DFT results

Calculations on the (11-20) surface of Nb2AlC MAX phase (P63/mmc) (7.8 Å film) with PBE yield a calculated bandgap of 0.00 eV. In experiments on bulk Nb2AlC (MAX phase, P63/mmc), the band gap is 0 eV (a metal, no gap).
Calculations on Ta₂Ti₂PN₃ (No. 139) with PBE+rVV10L (remark: doubtful: it includes the strain energy of another functional's geometry) yield an energy of mixing ΔE_mix (reference states: TaTiN₂ and TaTiP₂, both in space group P4/mmm) of 269.9 meV atom⁻¹.
Calculations on an atomically thin sheet of SbNbSe₄ (No. 10) (1-layer-thick film) with PBE yield a DOS near E_F (about ±0.2 eV) of 0.210 states/eV per atom.
Calculations on TaInS₂ (No. 187) with PBE yield a DOS near E_F (about ±0.2 eV) of 0.314 states/eV per atom and a mean Fermi velocity ⟨v_F⟩ of 5.181 10⁵ m/s.